Computed values

- WTi₃Si₄ [Pm]: DFT-PBE unit-cell parameter a 4.960 Å, b-axis length 3.683 Å, c 6.416 Å, crystal density 6.231 g/cm³, average nearest-neighbour interatomic distance 2.475 Å, interaxial angle β in the conventional cell 90.64 degrees